Computed values

AsCuNa2S2Se2 (No. 5) by r2SCAN meta-GGA -> K0 29 GPa
CsI2Cl5 (P-1), (112) surface by r²SCAN+rVV10 -> surface energy per unit area 0.17 J/m^2
AgCu3O2 (No. 72), temperature: 300 by Boltzmann equation in PET-MAD, on a structure that the potential relaxed and DFT didn't -> average phonon thermal conductivity at 300 K from Boltzmann transport with an ML potential 1.69 W/mK, lattice thermal conductivity (LTC) along the highest-LTC direction, MLFF-based BTE, 300 K 1.80 W/mK, MLIP-BTE phonon thermal conductivity at 300 K, minimised over all directions 1.60 W/mK, ratio of maximum to minimum directional lattice thermal conductivity at 300 K from the Boltzmann transport equation with a machine learning interatomic potential 1.12, average isotopically pure lattice thermal conductivity at 300 K (BTE, machine-learning potential) 1.70 W/mK, average fractional linewidth Γ/ω at T = 300 K from the phonon BTE with an ML potential 6.77 %
super-Cmcm indium antimonide by r²SCAN+rVV10 -> formation enthalpy -0.07 eV/atom; vs experimental value: InSb (zincblende, F-43m): formation enthalpy -29.3 kJ/mol (298 K)